First-principles data

formula & symmetry & case & method & zero-frequency dielectric constant ε(0) given to AMSET & effective PO phonon energy ħω_PO [meV] \\
\hline
RaBa2SrCe3ThAs8 & C2/m & temperature: 600, bands: hse06, carriers: holes, doping: 19 & phonons at Γ and the response to a field (r²SCAN+rVV10) & 29.0 & 23 \\
NiAs-type magnesium telluride & - & - & phonons at Γ and the response to a field (r²SCAN+rVV10) & 17.6 & 33 \\